First-principles data

| formula | space group | method | bandgap difference (lowest direct − fundamental, DD-r2SCANH) [eV] |
|---|---|---|---|
| tetragonal Ag2MgGeO4 | I-4, tetragonal | DD-r2SCANH with spin-orbit coupling | 0.20 |
| tetragonal MgBeTe2 | I-42d, tetragonal | DD-r2SCANH with spin-orbit coupling | 0.00 |
| spinel MgRh2O4 | Fd-3m | DD-r2SCANH with spin-orbit coupling | 0.00 |
| tetragonal LiAgAl2Se4 | I-4, tetragonal | DD-r2SCANH with spin-orbit coupling | 0.00 |
| orthorhombic Cd2ZnSe3 | Cmc21, orthorhombic | DD-r2SCANH with spin-orbit coupling | 0.00 |
| LiGaSnSe4 | I-4 | DD-r2SCANH with spin-orbit coupling | 0.00 |
| monoclinic Ba3Pb2MgO8 | Pm, monoclinic | DD-r2SCANH with spin-orbit coupling | 0.16 |
| monoclinic strontium metaniobate | - | DD-r2SCANH with spin-orbit coupling | 0.00 |